Formula	Symmetry	Method	Calculated min. direct gap [eV]
Zn₄HfGeSi₂N₈	P1, triclinic	PW91	2.734